First-principles data

VASP (PBEsol with hybrid band edges) gives 4H-SiC with aluminum doping of 10^20 cm⁻³ for a growth temperature of 2100 °C and an anion share of 1 a common logarithm of the number of holes per cubic centimeter of 17.60, an acceptor ionization energy EA of 0.354 eV, a log10 of the solid solubility limit in atoms/cm³ of 20.24 and a chemical potential excess over saturation of -0.183 eV.